Simulation summary

At the r2SCAN+rVV10 level, the band of the Si-O stretch of O bonded to Si and Ta (mixed with the Ta-O stretch of O bonded to Si and Ta; one mode per cell) at the reacting site after the step Ta-O-H* + HfCl4 → Ta-O-HfCl3* + HCl (earlier: TaCl5 binds at O-H and loses Cl as HCl, then H2O replaces the grafted group's Cl with OH, releasing HCl (four times)) on (101)-oriented alpha-cristobalite SiO2 with 4.9 Q3 Si-OH surface sites per nm² (lateral cell size 1.6 nm²) (remark: such values missed their lab check in r2SCAN+rVV10; the product may have lower forms) shows a harmonic wavenumber of 1033 cm^-1 and a harmonic wavenumber ν̃ of the deuterated analogue (D instead of H) of 1033 cm^-1.